1. Na$_{2}$TlTbCl$_{6}$ in R3, No. 146: r²SCAN+rVV10 NN Tb–Cl separation 2.65 Å, NN Na–Cl separation 2.71 Å, NN Tl–Cl separation 3.06 Å
2. RbB3N2H12 in P21/c: DFT-r2SCAN NN N–H separation 1.02 Å, NN B–H separation 1.22 Å, NN Rb–H separation 2.82 Å
3. Ag3NbTe2S2 in Cmm2: r²SCAN+rVV10 NN Nb–S separation 2.32 Å, NN Ag–S separation 2.51 Å, NN Ag–Te separation 2.71 Å
4. Tl$_{5}$LaCl$_{8}$ in I$\bar{4}$, No. 82: r²SCAN+rVV10 NN La–Cl separation 2.90 Å, NN Tl–Cl separation 3.08 Å
5. Ni$_{4}$Pt$_{4}$Ga in I4/mmm, No. 139: DFT-r2SCAN NN Pt–Ga separation 2.51 Å, Ni–Ni nearest-neighbor distance 2.56 Å
6. Y$_{2}$CoO$_{5}$ in Pnma, No. 62: r²SCAN+U NN Co–O separation 1.77 Å, NN Y–O separation 2.27 Å
7. RbAgHfSeS$_{2}$ in P2$_{1}$/m, No. 11: r²SCAN+rVV10 NN Hf–S separation 2.50 Å, NN Ag–Se separation 2.58 Å, NN Rb–S separation 3.31 Å
8. CsTh$_{2}$(PO$_{4}$)$_{3}$ in C2/c, No. 15: DFT-r2SCAN NN P–O separation 1.52 Å, NN Th–O separation 2.38 Å, NN Cs–O separation 2.97 Å
9. CuMnRuO$_{6}$ in C2/c, No. 15: r²SCAN+U NN Ru–O separation 1.86 Å, NN Mn–O separation 1.88 Å, NN Cu–O separation 1.98 Å
10. Yb2NiRuO6 in C2/m: r²SCAN+U NN Ru–O separation 1.96 Å, NN Ni–O separation 2.01 Å, NN Yb–O separation 2.23 Å
11. CrAu$_{5}$ in Cmmm, No. 65: DFT-r2SCAN Au–Au nearest-neighbor distance 2.85 Å, NN Cr–Au separation 2.85 Å
12. La2Ir3Al9 in C2/c: DFT-r2SCAN NN Ir–Al separation 2.60 Å, NN La–Al separation 3.08 Å
13. YIrP in P2$_{1}$3, No. 198: DFT-r2SCAN NN Ir–P separation 2.27 Å, NN Y–P separation 2.87 Å
14. CsLiAgCl$_{3}$ in Cmcm, No. 63: r²SCAN+rVV10 NN Li–Cl separation 2.32 Å, NN Ag–Cl separation 2.55 Å, NN Cs–Cl separation 3.53 Å
15. LaY$_{2}$P$_{3}$ in P$\bar{3}$m1, No. 164: DFT-r2SCAN NN Y–P separation 2.87 Å, NN La–P separation 2.98 Å
16. TiNiAu in I4mm, No. 107: DFT-r2SCAN NN Ti–Ni separation 2.56 Å, NN Ti–Au separation 2.68 Å
17. Sc3ZnC in R-3c: DFT-r2SCAN NN Sc–C separation 2.26 Å, NN Sc–Zn separation 2.83 Å
18. Gd$_{3}$AlVS$_{7}$ in P6$_{3}$, No. 173: DFT-r2SCAN NN Al–S separation 2.23 Å, NN V–S separation 2.50 Å, NN Gd–S separation 2.78 Å
19. CsLiBeBr$_{4}$ in P2$_{1}$/m, No. 11: r²SCAN+rVV10 NN Be–Br separation 2.15 Å, NN Li–Br separation 2.52 Å, NN Cs–Br separation 3.53 Å
20. Ti$_{5}$MnGa$_{2}$ in I4/mmm, No. 139: DFT-r2SCAN NN Ti–Mn separation 2.70 Å, Ti–Ti nearest-neighbor distance 2.70 Å, NN Ti–Ga separation 2.74 Å
21. Sr2UNpS6 in P21/c: r²SCAN+rVV10 NN Np–S separation 2.67 Å, NN U–S separation 2.68 Å, NN Sr–S separation 2.97 Å
22. Ca3In2Sn3 in Cmcm: DFT-r2SCAN NN In–Sn separation 2.95 Å, NN Ca–Sn separation 3.27 Å
23. Sc2Mn3Ni in C2/m: DFT-r2SCAN Mn–Mn nearest-neighbor distance 2.53 Å, NN Mn–Ni separation 2.56 Å, NN Sc–Ni separation 2.98 Å
24. C$_{6}$H$_{6}$N$_{4}$ in P2$_{1}$/c, No. 14: r²SCAN+rVV10 NN H–N separation 1.05 Å, NN C–H separation 1.08 Å, NN C–N separation 1.32 Å, C–C nearest-neighbor distance 1.38 Å